Calculated properties

compound & space group & method & remark & result \\
\hline
Ac2GeCl2 & P-3m1, #164 & r²SCAN+rVV10 & - & calculated direct band gap 0.88 eV; calculated band gap in the presence of spin-orbit coupling 0.79 eV \\
KSr2NpCl8 & Pmmm & hybrid DFT (HSE06) & - & calculated direct band gap 3.86 eV \\
NaBeInF4 & P2_1/m, #11 & hybrid DFT (HSE06) & - & calculated direct band gap 4.25 eV; calculated band gap in the presence of spin-orbit coupling 3.86 eV \\
SmYBr3 & C2/m & hybrid DFT (HSE06) & 4f levels left out & calculated direct band gap 1.21 eV \\
ordered Ga0.5Al0.5N & Pmc2_1, #26 & GW (G0W0 from r²SCAN) & - & calculated direct band gap 4.86 eV; quasiparticle renormalization factor Z at the VBM 0.79; QP weight at the CBM 0.83; calculated band gap in the presence of spin-orbit coupling 4.85 eV; calculated SOC-corrected minimum direct gap 4.85 eV \\
FrAg2AuS2 & C2/m, #12 & hybrid DFT (HSE06) & - & calculated direct band gap 3.04 eV; calculated band gap in the presence of spin-orbit coupling 2.49 eV; calculated SOC-corrected minimum direct gap 2.92 eV \\
LiAgO2 & P42/mmc & hybrid DFT (HSE06) & - & calculated direct band gap 2.84 eV; calculated band gap in the presence of spin-orbit coupling 2.13 eV \\
SrPuO4 & C2/m, #12 & hybrid DFT (HSE06) & - & calculated direct band gap 1.76 eV \\